Formula  Symmetry  Theory  net spin moment [μB/atom]
Ti₂Na₂TeO₈  C2/m, #12  r²SCAN+rVV10  0.00